Computed values

compound; space group; method; remark; alloy formation enthalpy from the F4̄3m parent compounds GaN and BN [meV per atom]
GaBN₂; P4̄m2; MACE-MPA-0+D3(BJ) (machine-learned potential); doubtful: the cell and its end members may not have kept one structure; 326.3